Pb3SnSSe3 (Amm2, #38), neutral selenium vacancy (VSe) (next to 4 Pb and 2 Sn), 32 atoms/cell; HSE; theoretical width of the largest electronic gap close to EF: 0.384 eV; theoretical energy gap between occupied and unoccupied states: 0.384 eV
MgTiAu4, thin (010)-oriented layer, film thickness ca. 9 Å, Miller indices {001} referred to the underlying tetragonal lattice; r²SCAN; electron work function: 4.98 eV
Ta2NbMoCo8 (P3m1, #156); GGA-PBEsol; D(E) averaged from about 0.4 eV below to about 0.4 eV above EF: 1.489 states/eV per atom; spin polarization around the Fermi energy: -2.95 %; largest single-site spin moment (m_max): 0.304 μB
CoNi (Pnma), (010) surface, 7.9 Å film; GGA-PBEsol; net spin moment: 1.22 μB/atom
YNi11Si (C2/m, #12), neutral silicon-on-nickel antisite defect (SiNi) (next to 12 Ni, 1 Si and 1 Y), 26 atoms/cell; HSE; D(E) averaged from about 0.4 eV below to about 0.4 eV above EF: 0.284 states/eV per atom; spin polarization around the Fermi energy: -4.84 %; total magnetization of the cell: 13.41 μB; largest single-site spin moment (m_max): 0.996 μB
Ba4Sn3Ge9 (Cm, #8); HSE12s; theoretical bandgap energy: 0.00 eV
Ta6CuPd3 (Amm2, #38); EAM (force field); arithmetic mean of the Voigt and Reuss shear moduli: 48.06 GPa; aggregate Young's modulus Y (VRH): 130.9 GPa; highest Γ-point phonon frequency of the simulation cell: 178.6 cm-1; enthalpy of mixing ΔH_mix from the I4/mmm end members Ta3Pd2 and Ta3Cu2: -0.308 meV atom⁻¹; Poisson's ratio (Voigt–Reuss–Hill average): 0.362; longitudinal sound velocity vl (polycrystalline): 3.942 km s⁻¹
CsNa2Bi (P-3m1, #164); PET-OMAD-S (machine-learned potential); bulk modulus B: 12 GPa